Calculated properties

film of AlN (10-10) on ScN (100) by r²SCAN+rVV10 -> interfacial work of separation 1.59 J/m², smallest cross-interface atomic separation 2.01 Å, interface dipole Δ 0.92 eV
AlSb (110) with a RuO2 (100) overlayer by r²SCAN+rVV10 with HSE06 band edges (remark: this method failed a lab check: a barrier's change between two metals on one substrate) -> n-type barrier height 0.97 eV, p-type barrier height 0.58 eV
cubic ZnS (110)/Cu2SnS3 (010) heterointerface by r²SCAN+rVV10 with HSE06 band edges -> valence band lineup (ZnS measured from Cu2SnS3) -1.51 eV, conduction band lineup (ZnS measured from Cu2SnS3) 1.29 eV
BaAl2O4 (0001)/OsAl2 (101) heterointerface by r²SCAN+rVV10 with HSE06 band edges -> valence band lineup (BaAl2O4 measured from OsAl2) -3.88 eV, conduction band lineup (BaAl2O4 measured from OsAl2) 0.72 eV